Computed values

Al₃TiN₄ (I4/mmm) by TM → average DOS within approximately ±0.2 eV of the Fermi level 0.282 states/eV per atom
Ga₄Ti₂Sc(101) surface (I4/mmm), 8.3 Å thick film by r2SCAN+SOC → average DOS within approximately ±0.2 eV of the Fermi level 0.875 states/eV per atom